DFT results

Calculations on an I atom (bonded to Si) of intact adsorbed SiH2I2 on hydroxylated (0001) slab of wurtzite ZnO (bridging OH: 5.6 nm⁻²) (coverage 0.92 per nm²) with r²SCAN ΔSCF on r²SCAN+rVV10 geometries (remark: its lab check passed, but had no case like this; the slab has an unscreened polarization field; the slab's own field lowers the top's lines by roughly 0.2 eV against the substrate's; at best metastable, as a reacted form is lower; a bond of the surface opens) yield an I 3d5/2 binding energy (referenced to the vacuum level of the adsorbate-free surface, calibrated to one measured line) of 623.31 eV.
With PBEsol ΔSCF on r²SCAN+rVV10 geometries, we obtain for an I atom (in I3Si; bonded to Si; one of 3 alike) of the adsorbed product of the step N-H* + SiI4 → N-SiI3* + HI on β-Si3N4(0001) with 6.0 NH2 and 6.0 NH per nm² (coverage 0.67 per nm²) (remark: its lab check passed, but had no case like this; the product may have lower forms) an I 3d5/2 binding energy (referenced to the vacuum level of the adsorbate-free surface, calibrated to one measured line) of 624.57 eV.